Computed values

compound	symmetry	case	theory	remark	formation enthalpy [eV]
HfTiCN	R3m	neutral N monovacancy (V_N), 28-atom cell, μi = μi(pure element)	MACE-MPA-0 (machine-learned potential)	-	3.19
ordered MgS0.875Se0.125	P3m1	neutral S monovacancy (V_S) (site 1 of 7), 48-atom cell, μi = μi(pure element)	PET-OMat-S (machine-learned potential)	-	4.27
AlB2-type TaB2	P6/mmm	neutral B vacancy, 24-atom cell, Ta-rich	r2SCAN	-	-1.39
NiCo3Si8	Pm-3m	neutral Si-on-Co antisite defect (Si_Co), 24-atom cell, μi = μi(pure element)	r2SCAN	doubtful: it includes the strain energy of another functional's geometry	3.35
VNb3Se8	P3m1	neutral Nb monovacancy (v_Nb) (site 1 of 3), 36-atom cell, μi = μi(pure element)	MACE-MPA-0 (machine-learned potential)	doubtful: it includes the strain energy of another functional's geometry	3.98
Si5C	I-4m2	neutral C vacancy, 54-atom cell, Si-rich	r2SCAN+D4	doubtful: the reference from which the result counts may be unsound	2.21
ordered Sn0.5Ge0.5O2	Cmmm	neutral Sn-on-Ge antisite defect (Sn_Ge), 24-atom cell, μi = μi(pure element)	r2SCAN	-	-0.06
monoclinic ZrO2	P21/c	neutral interstitial O (O_i), 24-atom host supercell, Zr-rich regime	r2SCAN	doubtful: it includes the strain energy of another functional's geometry	7.21